DFT results

An O atom (neighbours Ga at 1.83 Å (which has 3 O), In at 2.15 Å (5 O), In at 2.17 Å (5 O); 2.78 Å from the defect) at an O vacancy (charge +1; the missing O was bonded to 2 Ga and 2 Zn; nearest metals Ga at 1.7 Å, Zn at 2.1 Å, Zn at 2.3 Å, Ga at 2.6 Å and Zn at 3.5 Å) in amorphous InGaZnO4 of low density (5.24 g/cm³) was studied in HSE06 on r2SCAN geometries (remark: not checked against measurements; a learned potential made the glass; the structure isn't a minimum in HSE06; this form is never the stable one in HSE06), where its isotropic hyperfine interaction constant of the ¹⁷O nucleus equals -64.9 MHz, its smallest-magnitude ¹⁷O A-tensor principal component equals -54.0 MHz, its ¹⁷O HFC tensor principal value of intermediate magnitude equals -54.6 MHz and its largest-magnitude principal component of the oxygen-17 hyperfine interaction equals -86.1 MHz.